{"formula": "a single Co adatom on two layers of pseudomorphic W on Ta(110)", "xc": "r²SCAN+rVV10", "remark": "this method missed its lab check on metal adatoms; the added element's arrangement is assumed", "E_b of the adatom relative to the free atom (negative = bound) [eV]": -4.467}